Calculated properties

Formula	Space group	Case	Theory	a_iso(¹¹B) [MHz]	¹¹B anisotropic hyperfine constant b (A∥ = a + 2b) [MHz]	e²qQ/h for ¹¹B [MHz]	net spin within the atom's Voronoi cell [electrons]
BN	F-43m	Ti on B's site, charge 0, spin 1/2, about D2d symmetry, nucleus: B with 4 N at 1.53 to 1.58 Å, 2.61 Å from the atom with the most spin, mean of 4 alike	DD-PBE0 on HSE06 geometries	-0.60	1.26	0.31	0.002